Calculated properties

Within HSE06 band edges on the r²SCAN+rVV10 line-up, a zero-bias junction of FE HfO2(001) (Pca2_1) with N-terminated VN(111) on both sides (8 cation planes thick, rock-salt VN strained to fit the film, abrupt single-domain model, polarization counted from cubic fluorite) (remark: this method missed its lab check; an electrode reconstructed) is found to have a hole SBH at the interface on the head side of the polarization vector of 1.40 eV.